We ran r2SCAN+D4 on BeHgZnS3 (Imm2) and found that its lowest optical phonon at the zone centre (negative if imaginary) is 32.54 cm⁻¹, its mean electronic relative permittivity is 6.261 and its long-wavelength refractive index (mean over directions) is 2.502.

When MnCo2Ge (Fm-3m) (under biaxial strain of -4.5% in the (001) plane, other dimensions fixed) is calculated with PBEsol, the lowest optical phonon at the zone centre (negative if imaginary) is 256.7 cm⁻¹.

We ran r2SCAN on Zr2N (P-3m1) and found that its lowest optical phonon at the zone centre (negative if imaginary) is 146.1 cm⁻¹.

We ran HSE06 on Cd5Se3Te2 (Imm2) and found that its lowest optical phonon at the zone centre (negative if imaginary) is 32.39 cm⁻¹.

We ran r2SCAN on HfCu (P4/nmm) (in the unit cell of HfPd) and found that its lowest optical phonon at the zone centre (negative if imaginary) is 106.4 cm⁻¹.

When HRhSe2 (Pmn21) (in the unit cell of HRhS2) is calculated with r2SCAN+D3(BJ), the lowest optical phonon at the zone centre (negative if imaginary) is 74.19 cm⁻¹.

When Cd4SnTe5 (Immm) (in the unit cell of Pb4SnTe5) is calculated with PBEsol, the lowest optical phonon at the zone centre (negative if imaginary) is -48.52 cm⁻¹.

When Pt3Ga (Pm-3m) (in the unit cell of Pt3Pb) is calculated with r2SCAN, the lowest optical phonon at the zone centre (negative if imaginary) is -52.48 cm⁻¹.